DFT results

| compound | symmetry | system | functional | remark | result |
|---|---|---|---|---|---|
| filled skutterudite Fe4LaP12 | - | (001) in-plane biaxial strain of +1.5% | GGA-PBEsol | - | E_strain 7.402 meV atom⁻¹; half-trace of the in-plane stress tensor (compression negative) 5.616 GPa |
| ordered In0.2Ga0.2Al0.6N | R3m | (0001) in-plane biaxial strain of -1% | MACE-MPA-0 (machine-learned potential) | - | E_strain 2.903 meV atom⁻¹; half-trace of the in-plane stress tensor (compression negative) -3.991 GPa |
| ordered In0.5GaAl0.5O3 | R3 | (0001) in-plane biaxial strain of +1% | MACE-MPA-0 (machine-learned potential) | - | E_strain 2.667 meV atom⁻¹; half-trace of the in-plane stress tensor (compression negative) 3.985 GPa |
| GeNiPtSi | Pm | (100) in-plane biaxial strain of +1% | GGA-PBEsol | doubtful | E_strain 2.085 meV atom⁻¹ |
| Hf2Rh3Zn3 | P4mm | (001) in-plane biaxial strain of +1% | PET-OMAD-S (machine-learned potential) | - | E_strain 1.900 meV atom⁻¹; half-trace of the in-plane stress tensor (compression negative) 2.003 GPa |
| Pd4Pt | R-3m | uniaxial strain ∥ [0001]: +2% | PET-OMat-S (machine-learned potential) | - | E_strain 3.239 meV atom⁻¹; uniaxial stress (tension positive) 3.410 GPa |
| ordered Mg2Cd0.5Zn0.5As2 | Pm | -1.5% (100) biaxial strain, out-of-plane dimension fixed | PET-OMat-S+D3(BJ) (machine-learned potential) | - | E_strain 4.021 meV atom⁻¹; half-trace of the in-plane stress tensor (compression negative) -2.190 GPa |
| CdMgO3Zn | P3m1 | (11-20) in-plane biaxial strain of -2% | GGA-PBEsol | - | E_strain 7.860 meV atom⁻¹; half-trace of the in-plane stress tensor (compression negative) -5.821 GPa |
| C14 Laves phase Fe2Nb | P63/mmc | (0001) in-plane biaxial strain of +2% | MEAM (force field) | - | E_strain 8.326 meV atom⁻¹; half-trace of the in-plane stress tensor (compression negative) 4.776 GPa |
| CdHgS2 | P3m1 | -1% uniaxial strain along [0001] | PET-MAD-S 1.6 (machine-learned potential) | - | E_strain 0.493 meV atom⁻¹; uniaxial stress (tension positive) -0.586 GPa |
| Ti4CN3 | Cmmm | -0.5% biaxial strain in the (100) plane | GFN1-xTB (tight binding) | - | E_strain 0.444 meV atom⁻¹; half-trace of the in-plane stress tensor (compression negative) -2.115 GPa |
| rutile GeO2 | P42/mnm | +1% biaxial strain in the (001) plane | rigid-ion Morse (force field) | - | E_strain 2.828 meV atom⁻¹; half-trace of the in-plane stress tensor (compression negative) 4.701 GPa |
| GeSiW | Cm | uniaxial strain ∥ [010]: -3% | SevenNet-l3i5 (machine-learned potential) | - | E_strain 5.457 meV atom⁻¹; uniaxial stress (tension positive) -3.876 GPa |
| BNi4Y | P6/mmm | uniaxial strain ∥ [11-20]: +3% | PET-OMAD-S (machine-learned potential) | - | E_strain 6.536 meV atom⁻¹; uniaxial stress (tension positive) 5.545 GPa |
| ordered GeS0.5Se0.5 | Pm | (001) in-plane biaxial strain of +3% | r2SCAN+rVV10 | - | E_strain 11.12 meV atom⁻¹; half-trace of the in-plane stress tensor (compression negative) 2.421 GPa |
| C3Nb4Ta2 | P-3m1 | +1.5% [1-100] uniaxial strain, lateral dimensions fixed | SevenNet-l3i5 (machine-learned potential) | - | E_strain 3.127 meV atom⁻¹; uniaxial stress (tension positive) 4.619 GPa |
| Si-XII | - | +1% [0001] uniaxial strain, lateral dimensions fixed | SCC-DFTB (tight binding) | - | E_strain 0.853 meV atom⁻¹; uniaxial stress (tension positive) 1.470 GPa |
| Al3AsSb2 | Imm2 | (001) in-plane biaxial strain of +0.8% | LDA | - | E_strain 0.893 meV atom⁻¹; half-trace of the in-plane stress tensor (compression negative) 0.702 GPa |
| ordered Hf0.5Ti0.5WSi2 | Pm | (001) in-plane biaxial strain of -1% | SevenNet-0 (machine-learned potential) | - | E_strain 1.095 meV atom⁻¹; half-trace of the in-plane stress tensor (compression negative) -1.213 GPa |
| MoS2 | - | sheet, +2% biaxial strain in its plane | GGA-PBE | - | E_strain 11.24 meV atom⁻¹; average in-plane stress σ_2D (+ tensile, − compressive) 3.051 N/m |
| ordered W0.25Mo0.75S2 | Pmm2 | (010) in-plane biaxial strain of +2% | r2SCAN+D3(BJ) | - | E_strain 12.18 meV atom⁻¹; half-trace of the in-plane stress tensor (compression negative) 5.504 GPa |
| HfZrNb2O8 | P-4m2 | +3% biaxial strain in the (001) plane, other dimensions held | GGA-PBE | - | E_strain 33.83 meV atom⁻¹; half-trace of the in-plane stress tensor (compression negative) 15.79 GPa |
| Cd2Cl7K3 | I4/mmm | (100) in-plane biaxial strain of -0.75% | GGA-PBE | - | E_strain 0.731 meV atom⁻¹; half-trace of the in-plane stress tensor (compression negative) -0.377 GPa |
| α-quartz SiO2 | P3221 | -1% biaxial strain in the (0001) plane | revPBE | - | E_strain 0.573 meV atom⁻¹; half-trace of the in-plane stress tensor (compression negative) -0.732 GPa |